First-principles data

compound, system, theory, result
transition state of the gas-phase protolysis Co(EtCp)2 + HI → Co(EtCp)I + EtCpH, "doublet path, step 2 of 2; EtCpH: 1-ethylcyclopentadiene", ωB97X-D3(BJ), Co-C distance (bond that the reaction breaks) 2.02 Å; Co-C Mayer bond order (bond that the reaction breaks) 1.99; H-I distance (bond that the reaction breaks) 2.68 Å; H-I Mayer bond order (bond that the reaction breaks) 0.08; Co-I distance (bond that the reaction forms) 3.80 Å; Co-I Mayer bond order (bond that the reaction forms) 0.16
post-reaction complex of the gas-phase protolysis Co(CH2CHCH2)(CO)3 + CH3CH(CH3)OH → Co(CH3CH(CH3)O)(CO)3 + CH3CHCH2, singlet, ωB97X-V, Co-C distance (bond that the reaction breaks) 2.12 Å; Co-C Mayer bond order (bond that the reaction breaks) 1.09; H-O distance (bond that the reaction breaks) 2.35 Å; H-O Mayer bond order (bond that the reaction breaks) 0.00; Co-O distance (bond that the reaction forms) 1.90 Å; Co-O Mayer bond order (bond that the reaction forms) 0.72